Simulation summary

CaAu2SiS4 in I222
functional: DFT (r2SCAN)
electron effective mass m*: 0.29 m0

monoclinic Bi4 Sb2 Se9 in C2/m, #12
functional: r²SCAN+D3(BJ)
electron effective mass m*: 0.16 m0

monoclinic Hg1 Mg1 Se4 Zn2 in Cm, #8
functional: vdW-DF-C09
electron effective mass m*: 0.08 m0

rhombohedral Al1 Ga2 In1 O6 in R-3, #148
functional: r²SCAN+D4
electron effective mass m*: 0.29 m0

trigonal Br6 K1 Mg1 Sb1 in P312, #149
functional: DFT (PBEsol)
remark: doubtful
electron effective mass m*: 1.00 m0

triclinic Al1 Ga1 In2 Se6 in P1, #1
functional: DFT (r2SCAN)
electron effective mass m*: 0.19 m0

trigonal Nb3 O15 Sr5 V1 in P3m1, #156
functional: DFT (r2SCAN)
remark: doubtful
electron effective mass m*: 4.11 m0

hexagonal Ca3 S1 Te2 in P63/mmc, #194
functional: optPBE-vdW
electron effective mass m*: 0.48 m0

monoclinic Nb1 Rb3 S1 Se1 Te2 in Cm, #8
functional: optB88-vdW
electron effective mass m*: 1.03 m0

triclinic Br1 Cl3 I4 Zr4 in P1, #1
functional: HSE06+D3(BJ)
remark: doubtful
electron effective mass m*: 0.66 m0

monoclinic Al2 In1 N4 Y1 in C2/m, #12
functional: DFT (LDA)
electron effective mass m*: 0.49 m0

trigonal Br1 Sb1 Te1 in P3m1, #156, two-dimensional (2D) nanosheet, 2 ML
functional: r²SCAN+D3(BJ)
electron effective mass m*: 0.20 m0

cubic Ga1 Ir1 Ti1 Zn1 in F-43m, #216
functional: MS-PBEl
electron effective mass m*: 1.65 m0

monoclinic Al2 S2 Se1 in C2/m, #12
functional: r²SCAN+D4
electron effective mass m*: 0.64 m0

rhombohedral Al1 Ga3 Mn3 O12 Y1 in R-3, #148
functional: r²SCAN+rVV10
remark: not the ground state; doubtful
electron effective mass m*: 7.46 m0

triclinic Ge5 Si6 Sn1 in P1, #1
functional: DFT (LDA)
remark: doubtful: the gap is so narrow that the bands may be inverted
electron effective mass m*: 0.10 m0